amorphous In-Ga-Zn oxide (In:Ga:Zn = 5:1:6), O atom (bonded to 2 In and 2 Zn at 1.93 to 2.32 Å), defect-free, quenched sample 4 by HSE06 on r²SCAN geometries (remark: such values missed their lab check; a learned potential made the glass) => quadrupole coupling C_Q of ¹⁷O 2.90 MHz
underdense amorphous InGaZnO$_{4}$ of density 4.75 g/cm³, O atom (bonded to 3 In; 3.60 Å from the defect) at interstitial H (charge -1; as a hydroxyl; nearest metals Zn at 2.4 Å, In at 2.5 Å, Zn at 2.5 Å, Zn at 2.9 Å and Ga at 3.1 Å) by r²SCAN (remark: such values missed their lab check; a learned potential made the glass; metals trap two of the electrons, and in HSE06 such forms are almost never as stable as charge +1) => quadrupole coupling C_Q of ¹⁷O 5.94 MHz, field-gradient asymmetry η 0.16
a-InGaZnO (In:Ga:Zn = 1:1:2), O atom (bonded to 1 Ga and 2 Zn; 1.70 Å from the defect) at an O vacancy holding two H (charge +2; as one H on metal and a hydroxyl; the missing O was bonded to 1 In and 3 Zn; nearest metals Zn at 2.0 Å, Zn at 2.0 Å, In at 2.1 Å, Zn at 2.4 Å and Zn at 3.6 Å) by r²SCAN (remark: such values missed their lab check; a learned potential made the glass) => quadrupole coupling C_Q of ¹⁷O -4.82 MHz, field-gradient asymmetry η 0.43
amorphous Ga-Zn oxide (Ga:Zn = 1:5), O atom (bonded to 1 Ga and 2 Zn; 2.93 Å from the defect) at interstitial H (charge -1; as a hydroxyl; nearest metals Ga at 2.4 Å, Zn at 2.5 Å, Zn at 2.5 Å, Zn at 2.6 Å and Zn at 3.0 Å) by r²SCAN (remark: such values missed their lab check; a learned potential made the glass; it may ionize in a larger cell; metals trap two of the electrons, and in HSE06 such forms are almost never as stable as charge +1; includes a lasting rearrangement of the glass) => quadrupole coupling C_Q of ¹⁷O 3.91 MHz, field-gradient asymmetry η 0.26
amorphous In-Zn oxide (In:Zn = 1:3), O atom (bonded to 1 In and 3 Zn at 1.98 to 2.18 Å), defect-free, quenched sample 1 by r²SCAN with semicore states (remark: such values missed their lab check; a learned potential made the glass) => quadrupole coupling C_Q of ¹⁷O 2.25 MHz
a-InGaZnO (In:Ga:Zn = 3:1:2), O atom (bonded to 2 In and 1 Ga; 3.53 Å from the defect) at interstitial H (charge +1; as a hydroxyl; nearest metals Ga at 2.7 Å, In at 2.8 Å, In at 2.8 Å, In at 2.8 Å and Zn at 2.9 Å) by LAK on r²SCAN geometries (remark: such values missed their lab check; a learned potential made the glass; includes a lasting rearrangement of the glass) => quadrupole coupling C_Q of ¹⁷O 3.81 MHz
a-InGaZnO (In:Ga:Zn = 2:1:2), O atom (bonded to 1 In, 1 Ga and 1 Zn; 2.95 Å from the defect) at interstitial H (charge -1; as H on metal; nearest metals Zn at 1.6 Å, In at 2.0 Å, Zn at 2.8 Å, Zn at 3.5 Å and Zn at 3.6 Å) by LAK on r²SCAN geometries (remark: such values missed their lab check; a learned potential made the glass; usually not the lowest form at this charge) => quadrupole coupling C_Q of ¹⁷O 4.94 MHz
amorphous In-Ga-Zn oxide (In:Ga:Zn = 1:3:2), O atom (bonded to 1 In and 3 Zn at 1.97 to 2.09 Å), defect-free, quenched sample 4 by r²SCAN with semicore states (remark: such values missed their lab check; a learned potential made the glass) => quadrupole coupling C_Q of ¹⁷O -2.38 MHz
a-InGaZnO (In:Ga:Zn = 1:4:1), O atom (bonded to 2 Ga and 1 Zn; 3.07 Å from the defect) at an O vacancy holding one H (charge -1; as H on metal; the missing O was bonded to 3 Ga; nearest metals Ga at 1.8 Å, Ga at 2.2 Å, Ga at 2.4 Å, Ga at 2.8 Å and Zn at 3.2 Å) by HSE06 on r²SCAN geometries (remark: such values missed their lab check; a learned potential made the glass; it may ionize in a larger cell; metals trap two of the electrons, and in HSE06 such forms are almost never as stable as charge +1) => quadrupole coupling C_Q of ¹⁷O 5.21 MHz
In-Zn-O in the amorphous phase (In:Zn at. ratio 1:1), O atom (bonded to 2 In and 2 Zn at 1.93 to 2.26 Å), quenched structure 2, no defects by r²SCAN with semicore states (remark: such values missed their lab check; a learned potential made the glass) => quadrupole coupling C_Q of ¹⁷O 2.50 MHz
In-Ga-O in the amorphous phase (In:Ga at. ratio 1:5), O atom (bonded to 3 Ga at 1.82 to 1.89 Å), quenched structure 1, no defects by r²SCAN with semicore states (remark: such values missed their lab check; a learned potential made the glass) => quadrupole coupling C_Q of ¹⁷O 5.30 MHz
amorphous In-Ga-Zn oxide (In:Ga:Zn = 2:2:1), O atom (bonded to 2 In, 1 Ga and 1 Zn; 2.99 Å from the defect) at interstitial H (charge +1; as a hydroxyl; nearest metals Ga at 2.3 Å, Ga at 2.3 Å, Zn at 2.4 Å, Zn at 2.5 Å and In at 2.6 Å) by r²SCAN (remark: such values missed their lab check; a learned potential made the glass; includes a lasting rearrangement of the glass) => quadrupole coupling C_Q of ¹⁷O -2.01 MHz, field-gradient asymmetry η 0.67